compound, space group, case, method, remark, resonance frequency for phonon scattering [THz]
4H-SiC, P63mc, "Pd on C's site, 4H polytype, hexagonal (h) C site, charge +2", HSE06 (partly with r2SCAN force constants) + T-matrix, "not checked against measurements; the defect's scattering is probably a little low; a weak resonance can come from the cell's size; from a small supercell, whose images affect the defect strongly", 1.7